Calculated properties

| formula | space group | functional | formation energy per atom [eV atom⁻¹] | expt. |
|---|---|---|---|---|
| Hf3TiNi4Ge4 | I-42m | r²SCAN | -0.78 | - |
| ZnSi7P2 | No. 119 | HSE06 | -0.12 | - |
| Cd2AuInTe4 | No. 121 | r²SCAN+rVV10 | -0.38 | - |
| Fr4SeCl2 | No. 65 | r²SCAN | -1.68 | - |
| Mg2FeIrO6 | R3 | r²SCAN | -1.87 | - |
| LiAgAl2S4 | No. 82 | r²SCAN | -1.19 | - |
| Hf2TaRe3 | R-3m | r²SCAN | -0.42 | - |
| Ba2Ti2O5 | P4/mmm | r²SCAN | -3.14 | - |
| CoCu2Ga2 | No. 139 | r²SCAN | -0.11 | - |
| LiLuMg18Se16S4 | No. 123 | r²SCAN+rVV10 | -1.55 | - |
| La4Ir6O19 | I23 | r²SCAN | -1.90 | - |
| TaO2Br | No. 123 | r²SCAN | -2.48 | - |
| MgZn7Pd2O10 | Pmm2 | r²SCAN | -1.52 | - |
| MgMoO4 | Pna21 | r²SCAN+U | -2.35 | MgMoO4 (C2/m): formation enthalpy = -329.9 kcal/mol (298 K) |
| TbPbSn2 | No. 123 | r²SCAN+rVV10 | -0.44 | - |
| Li3BiTe | No. 129 | r²SCAN+rVV10 | -0.83 | - |